Computed values

- zirconium manganese antimonide (Zr5MnSb2) in I4/mcm, No. 140, (110) face: r2SCAN work function 3.9 eV
- bismuth scandium sulfide (Bi3ScS6) in R-3, No. 148: r2SCAN formation energy -0.8 eV/atom
- tin tungsten oxide (Sn5W8O22) in P63/m, No. 176: r2SCAN magnetic moment 0.0 μB/atom
- Co21Ge2B6 in Fm-3m: r2SCAN density 8.59 g/cm³, energy above competing phases 27 meV/atom, cohesive energy 5.08 eV/atom, states at Fermi level 0.78 per eV per atom
- ordered Bi2Te2.5S0.5 in Cm, No. 8: rev-vdW-DF2 density 7.46 g/cm³, energy above competing phases 27 meV/atom
- Ca2IrO3 in Immm: r2SCAN (remark: the magnetic order is undecided) magnetic moment 0.1 μB/atom
- brownmillerite In2Ba2O5: r2SCAN electronic permittivity 4.16, lowest optical vibration at Γ 80 cm⁻¹, highest vibration at Γ, with the longitudinal shift 643 cm⁻¹, mean frequency of the polar vibrations 170 cm⁻¹
- terbium ruthenium telluride (Tb5Ru2Te2) in Cmcm, No. 63: r2SCAN formation energy -0.9 eV/atom